Simulation summary

hexagonal GaN, Li-Al pair (Li_i–Al_Ga), charge +1, atom: Li with 3 N at 1.95 to 1.97 Å and 6 Ga at 2.31 to 2.41 Å, part of the defect | r²SCAN ΔSCF (remark: such values missed their lab check, which had only other elements) | ΔEB(Li 1s) relative to Li_Ga (q = -2) 3.97 eV | initial-state component of the Li 1s XPS chemical shift, referenced to lithium substituting for gallium in the -2 charge state 4.41 eV | final-state contribution to the Li 1s core-level shift relative to Li on the Ga site in charge state -2 -0.44 eV
zinc blende ZnSe, Li-Li pair (Li_Zn–Li_Zn), charge 0, atom: Li with 3 Se at 2.43 to 2.45 Å, part of the defect | r²SCAN ΔSCF (remark: such values missed their lab check, which had only other elements) | ΔEB(Li 1s) relative to Li_Zn (q = -1) 1.09 eV | initial-state component of the Li 1s XPS chemical shift, referenced to lithium substituting for zinc in the -1 charge state 0.95 eV | final-state contribution to the Li 1s core-level shift relative to Li on the Zn site in charge state -1 0.14 eV
diamond-cubic Ge (No. 227), Li-Al pair (Li_i–Al_Ge), at the measured lattice, charge 0, atom: Li with 1 Al at 2.55 Å and 9 Ge at 2.55 to 2.87 Å, part of the defect | PBEsol ΔSCF on r²SCAN geometries (remark: such values missed their lab check, which had only other elements; one k-point can split like atoms by about 0.3 eV) | Li 1s XPS chemical shift vs. interstitial Li (q = +1) -0.35 eV